hexagonal Be1 Li1 Sb1 (space group P6_3mc) by HSE06 hybrid DFT → computed VBM–CBM gap 1.3 eV
cubic Cs4 Ge1 Se4 (space group P-43n) by HSE06 hybrid DFT → computed VBM–CBM gap 3.0 eV
orthorhombic As2 Ca1 Fe1 Li1 (space group Cccm) by r2SCAN meta-GGA → computed VBM–CBM gap 0.0 eV
NaZnAsS4 (space group I-4) by r2SCAN+rVV10 → computed VBM–CBM gap 2.5 eV
tetragonal Al1 As2 Li1 (space group P-42_1m) by r2SCANh → computed VBM–CBM gap 1.8 eV
orthorhombic Cd1 Mg2 O8 V2 (space group Cmce) by HSE06 hybrid DFT → computed VBM–CBM gap 4.6 eV
tetragonal Ge1 I1 P1 Sn4 (space group I-4) by r2SCANh → computed VBM–CBM gap 0.2 eV
cubic Ba1 Ga1 O6 Sb1 Sr1 (space group F-43m) by HSE06 hybrid DFT → computed VBM–CBM gap 2.6 eV
GeBr4 (space group P-43m) by HSE06 hybrid DFT → computed VBM–CBM gap 3.4 eV
trigonal Al1 As2 Li1 Si7 (space group P3m1) by HSE06 hybrid DFT → computed VBM–CBM gap 0.4 eV
tetragonal As2 Be4 Te1 (space group I-4m2) by r2SCAN meta-GGA → computed VBM–CBM gap 1.1 eV
Co2Fe4TeSe5 (space group P-6m2) by r2SCAN meta-GGA → computed VBM–CBM gap 0.0 eV